First-principles data

Task: estimate the r²SCAN result for Ca3IrZn2 [Pnma, orthorhombic].
Answer: average Bader volume of Ca 16.5 Å3, average Bader volume of Ir 34.6 Å3 and average Bader volume of Zn 34.4 Å3

Q: What does r2SCAN+rVV10 give for Cs3BrCl2 [P-3m1, trigonal]?
A: The mean atomic volume is 43.3 Å³/atom.

Q: What does r2SCAN+rVV10 give for Cs2HgSiTe4 [I-42m]?
A: The average partial charge on cesium by Bader partitioning is 0.75 e, the average partial charge on mercury by Bader partitioning is 0.19 e, the average partial charge on silicon by Bader partitioning is 0.87 e and the average partial charge on tellurium by Bader partitioning is -0.64 e.

Task: estimate the r2SCAN+rVV10 result for C2H5NO [R3c].
Answer: CBM effective mass 2.40 mₑ

Q: What does r²SCAN give for ordered Cu3Ga0.5Al0.5 [Pmm2, orthorhombic]?
A: The unscreened Drude plasma energy is 8.14 eV, the unscreened plasma energy (minimum over polarisation directions) is 7.40 eV, the plasmonic quality factor −ε_1/ε_2 at 633 nm is 2.8, the total solar absorptance of an opaque surface is 22 %, the luminous transmittance T_lum for a 10 nm thin film is 52 % and the ⟨ε_2^inter⟩ (800–2500 nm) is 22.

Task: estimate the r²SCAN result for CaCu6O8 [Fm-3m, cubic].
Answer: modulus of elasticity in shear 45.4 GPa, modulus of elasticity 123 GPa, Poisson ratio (ν) 0.35, density 4.75 g/cm³, B 141 GPa and universal anisotropy index A^U 0.06

Q: What does r²SCAN give for MgRhAuZn [F-43m, cubic]?
A: The absorptive part of the interband relative permittivity at 3 eV is 11 and the absorptive part of the interband relative permittivity at 5 eV is 4.7.

Q: What does r²SCAN give for Ca2Y3Pt2 [C2/m, monoclinic]?
A: The 3d-projected local density of states at the Fermi level per eV per calcium atom is 0.32, the 4d-projected local density of states at the Fermi level per eV per yttrium atom is 0.77 and the 5d-projected local density of states at the Fermi level per eV per platinum atom is 0.087.